Computed values

* MgGeBi2 in I-42d: vdW-DF ΔHf 0.02 eV per atom
* Ta2Ti3C2N3 in P3m1: HSE (remark: doubtful: it includes the strain energy of another functional's geometry) ΔHf -0.96 eV per atom
* Mg3Pd2CuGa3 in P-62m: HSE (remark: doubtful: it includes the strain energy of another functional's geometry) ΔHf -0.52 eV per atom
* Ca3BAsO3 in P63/mmc: LDA (remark: doubtful: it includes the strain energy of another functional's geometry) ΔHf -2.65 eV per atom
* InGaAsP in Cc: GGA-PBEsol ΔHf -0.27 eV per atom
* ZrW2N3 in R32: OFR2 ΔHf -0.89 eV per atom
* AgInGeTe3S in P1: r²SCAN ΔHf -0.29 eV per atom
* W2SSe3 in P-1: MS1 (remark: doubtful: it includes the strain energy of another functional's geometry) ΔHf -0.45 eV per atom
* Lu2Ni2Al in Immm: GGA-PBEsol ΔHf -0.58 eV per atom
* Y2AuO2 in I4/mmm: MACE-MPA-0 (machine-learned potential) ΔHf -2.69 eV per atom
* HfSnO4 in I-4m2: GGA-PBEsol ΔHf -2.58 eV per atom
* NaCd2InSe2S2 in Fmm2: PET-MAD-S 1.6 (machine-learned potential) ΔHf -0.91 eV per atom
* Hf2SnGeO8 in I-4m2: RPA@r²SCAN ΔHf -2.69 eV per atom
* In2GaAs3 in P3m1: LDA ΔHf -0.23 eV per atom
* Hf3Ru2Pt in P4/mmm: HSE ΔHf -0.98 eV per atom
* Ta2MoIr in P4/mmm: BEEF-vdW ΔHf -0.38 eV per atom
* CoWMo6 in C2/m: LDA (remark: not the ground state; doubtful: it includes the strain energy of another functional's geometry) ΔHf 0.12 eV per atom
* V2Al in I4/mmm: PET-MAD-S 1.6 (machine-learned potential) ΔHf -0.20 eV per atom
* Zr2SnSSe5 in P3m1: r²SCAN+D3(BJ) ΔHf -1.25 eV per atom
* HfSi in Cmcm: r²SCAN ΔHf -0.85 eV per atom; vs lab value: HfSi (Pnma): formation enthalpy -34 kcal/mol (298 K, listed as formation energy)
* Au3Ag in P-6m2: RPA@r²SCAN ΔHf -0.02 eV per atom
* BaPdZn2Si in I4mm: HSE ΔHf -0.47 eV per atom
* K2CdF6 in Fm-3m: r²SCAN ΔHf -2.07 eV per atom
* Ga3Bi3Te4Se2 in P-1: GGA-PBEsol ΔHf -0.23 eV per atom